{"formula": "rhombohedral bismuth ferrite", "xc": "PBE+U", "calculated minimum direct band gap [eV]": 2.18}